First-principles data

[DFT-HSE06] wurtzite GaN, pair made of a Mn dopant on a Ga site and a Sc dopant on a Ga site, charge 0, spin 2, about Cs symmetry, nucleus: Ga with 4 N at 1.94 to 1.96 Å, 3.12 Å from the atom with the most spin, mean of 2 alike (remark: the isotropic part lacks core polarization): smallest-magnitude principal value of the ⁶⁹Ga hyperfine tensor = 9.06 MHz, intermediate-magnitude principal value of the ⁶⁹Ga hyperfine tensor = 9.31 MHz, ⁶⁹Ga A-tensor eigenvalue of largest magnitude = 11.4 MHz
[r2SCAN ΔSCF] a-In-Ga-O (cation ratio In:Ga = 1:2), metal with a share of the trapped electrons at an O vacancy holding one H (charge -1; with two electrons trapped on metals) (remark: not checked against measurements; a learned potential made the glass; some sites aren't minima in HSE06; some sites include a lasting rearrangement of the glass; most sites are probably less stable than at charge +1): 1-sigma scatter of the Ga 2p core-electron binding energy shift (ΔCEBE) across 17 sites where the atom concerned is gallium = 0.23 eV
[DD-r2SCAN] ferroelectric orthorhombic HfO2, pair made of an Al dopant on a Hf site and a Ta dopant on a Hf site, lowest formation energy configuration for each q (remark: not checked against measurements): E(0/-) - E_VBM = 5.38 eV, pressure coefficient of ε(0/-1) − EV = 19 meV/GPa, pressure coefficient of the energy separation from the (0/-1) level up to the CBM = -8 meV/GPa
[rev-vdW-DF2//r2SCAN+rVV10] bare W(110), reaction NH3 → NH2* + H* (dissociative adsorption), 1.13 nm² cell (remark: r2SCAN+rVV10 missed its lab check on barriers): activation barrier from the adsorbed state = 0.87 eV, apparent activation energy (TS relative to the separated reactants) = -0.34 eV, energy barrier of the reverse step = 1.72 eV
[binary-encounter-Bethe (BEB) theory on G0W0 levels//ωB97X-D3(BJ)] gaseous Si2H5, name: disilanyl radical (remark: not checked against measurements): Maxwellian-averaged ionization rate coefficient at an electron temperature of 2 eV = 4.1e-16 m³/s, Maxwellian-averaged ionization rate coefficient at an electron temperature of 3 eV = 2.9e-15 m³/s, Maxwellian-averaged ionization rate coefficient at an electron temperature of 5 eV = 1.7e-14 m³/s, Maxwellian-averaged ionization rate coefficient at an electron temperature of 10 eV = 8e-14 m³/s
[harmonic transition-state theory on optB88-vdW//rev-vdW-DF2] elementary step cyclo[CCH2CHCHCH]* → cyclo[CCHCHCHCH]* + H* on the Hf/N-terminated HfN(100) surface (remark: the same calculation in rev-vdW-DF2 missed its lab check on barriers): 200 °C forward rate constant, log10(k/s⁻¹) = 6.1, 300 °C forward rate constant, log10(k/s⁻¹) = 7.4, 400 °C forward rate constant, log10(k/s⁻¹) = 8.3, log10 of the reverse rate coefficient in s⁻¹ per surface site at 300 °C, for unit coverages of the reacting species = -3.5
[r2SCAN+rVV10] tetragonal Hf0.75Zr0.25O2:Ge (P42/nmc, Ge at 6.25% of cations), fully relaxed, single Hf23Zr7Ge2O64 SQS (remark: the tetragonal cell is distorted, and is tetragonal only on average; the cell is held, and may deform if free): Born effective charge Z* of Ge (average) = 3.95 e, Born effective charge Z* of Hf (average) = 5.25 e, Born effective charge Z* of Zr (average) = 5.35 e, Born effective charge Z* of O (average) = -2.60 e
[r2SCAN+rVV10 on rev-vdW-DF2 geometries] clean rutile SnO2(110), ordered monolayer of the amine C12H27N (R-NH2 → RNH2*, R = dodecyl), grafting density 3.11 molecules/nm², 2 per simulation cell (remark: this kind of calculation missed its lab check; sensitive to the slab's thickness; such changes were mostly too negative): vacuum level shift ΔE_vac on coating, excluding band bending = -2.51 eV